First-principles data

compound; system; method; shortest bond length from Cu to the ligand's phosphoryl O [Å]; longest bond length from Cu to the ligand's phosphoryl O [Å]; r_min(Cu–O_water) [angstrom]; longest Cu–O(H2O) bond [angstrom]
aqueous [Cu(C2H6O7P2)(H2O)3]; "square pyramidal, doublet, ligand bound by 2 phosphoryl O, protonated at alcohol O and phosphoryl O ×2; ligand, in any protonation state: 1-hydroxyethane-1,1-diphosphonate"; B3LYP-D4/C-PCM with no outer waters; 1.948; 1.963; 2.021; 2.304
[Cu(H2PO4)2(H2O)4] in water; "octahedral, doublet, ligand bound by 2 phosphoryl O, protonated at phosphoryl O ×4; ligand, in any protonation state: phosphate"; B3LYP-D4/C-PCM with no outer waters; 1.981; 2.011; 2.023; 2.453